crystal & case & theory & remark & bond length F-Al [Å] & bond length F-Si (to the adsorbate) [Å] \\
\hline
AlN(0001) with 75% F coverage relative to the top-layer Al sites & surface F atom (bonded to Al, and to Si of the adsorbate; 0.1 Å above the adsorbate-free surface's top heavy atom) beside reacted SiMe3Cl (split into C3H9Si (on F) and Cl (on Al)), coverage 1.00 per nm² & r2SCAN+rVV10 & the slab has an unscreened polarization field; other products may be lower & 1.79 & 1.80 \\